DFT results

An ordered monolayer of the phosphonic acid C12H11O3P (R-PO(OH)2 → RPO3H* + ½ H2, R = biphenyl-4-yl) on bare Al(111) (4.84 molecules per nm², 2 per cell) was studied in rev-vdW-DF2 (remark: this kind of calculation missed its lab check; such changes were mostly too negative; a thicker slab binds a little more weakly), where its ΔWF upon coating equals -2.11 eV.